{"formula": "polar orthorhombic ZrO2 (space group 29) with cation-site La at 6.25% and compensating O vacancies on 1.56% of the O sublattice", "case": "0 GPa, Zr30La2O63 quasirandom supercell, single configuration, single domain, 1-axis on the long axis, 3-axis on the polarization vector as defined from cubic fluorite", "xc": "r2SCAN+rVV10", "remark": "not checked against measurements", "piezoelectric constant d33 [pm/V]": -2.9, "piezoelectric constant d31 [pm/V]": -2.5, "piezoelectric constant d32 [pm/V]": -3.6, "piezoelectric constant d15 [pm/V]": -3.8, "piezoelectric constant d24 [pm/V]": 8.3, "piezoelectric constant d33,f of a clamped film (along c) [pm/V]": -4.89}
{"formula": "thermal ALD of CoSi2 on Si-terminated CoSi2(111) from Co(tmeda)Cl2, then SiCl4, then H2", "case": "doses: 10 Pa for 2 s then 100 Pa for 10 s then 100 Pa for 10 s, with 5 s purges, tmeda: tetramethylethylenediamine", "xc": "a mean-field microkinetic model on r2SCAN+rVV10//rev-vdW-DF2 (worse than guessing on published processes)", "remark": "this model missed its lab check; growth from the precursor alone may be false; the precursor already loosens a ligand as it lands; the model has no sink for the precursor's carbon, so any that stays limits growth; some by-products' volatility is assumed; saturation is unsure, as dense layers rebuild the surface; no growth of CoSi2; that may be false, as this functional puts deposition too far uphill; not yet steady", "net Co growth per cycle (200 °C) [atoms/nm²]": 0.037, "net Si growth per cycle (200 °C) [atoms/nm²]": 0.00}
{"formula": "gas-phase ion-pair formation e⁻ + ZnMe(SiMe3) → ZnMe⁻ + SiMe3⁺ + e⁻", "xc": "r2SCAN-D4//ωB97X-D3(BJ)", "remark": "not checked against measurements", "thermochemical threshold energy at 0 K [eV]": 8.29}
{"formula": "a shorted capacitor of tetragonal (P4mm) BaTiO3 (001) between V(001) electrodes", "case": "16 cation planes thick, ending in TiO2 below and BaO above, bcc V strained to fit the film, abrupt single-domain model, polarized away from the top interface, reached by spontaneous reversal from the opposite polarity, at the interface that the polarization points toward", "xc": "r2SCAN+rVV10", "remark": "not checked against measurements; the electrode is strained by up to 5.9%", "areal density of contacts from the film's Ba to the electrode's V [per nm²]": 25.4, "shortest length of contacts from the film's Ba to the electrode's V [Å]": 4.40, "mean length of contacts from the film's Ba to the electrode's V [Å]": 4.40}
{"formula": "defect complex of an oxygen vacancy and an added fluorine atom near the a-Al2O3/a-InGaZnO4 heterointerface", "case": "d_int = 1.6 Å (in a-InGaZnO4, from interface #2)", "xc": "HSE06", "remark": "one site in one model; shallow levels aren't counted", "stable charge across the gap of amorphous InGaZnO4 [e]": 1}
{"formula": "wurtzite GaN with Ti on 12.5% of the cation sites and compensating vacancies on 4.17% of the cation sites", "case": "stress-free, one quasi-random Ga40Ti6N48 cell", "xc": "r2SCAN+rVV10", "mean Bader charge of Ga [e]": 1.67, "mean Bader charge of Ti [e]": 2.03, "mean Bader charge of N [e]": -1.65}
{"formula": "CsCl-type RuSi(110) with 15.6 O atoms per nm², deposited at random and annealed", "case": "mean of 2 samples, 96 Å² surface cell", "xc": "r²SCAN", "mean Ru-O bond length between added atoms and the substrate [Å]": 2.15, "mean Si-O bond length between added atoms and the substrate [Å]": 1.69}
{"formula": "gas-phase dissociative ionization e⁻ + HfCl3(StBu) → HfCl2(StBu)⁺ (rearranged) + Cl + 2 e⁻", "xc": "PBE0-D3(BJ)//ωB97X-D3(BJ)", "remark": "not checked against measurements", "thermochemical threshold energy at 0 K [eV]": 11.59}